Calculated properties

titanium tin oxide (Ti₃SnO₈) (No. 51) by r²SCAN+U → net moment 0.00 μB/atom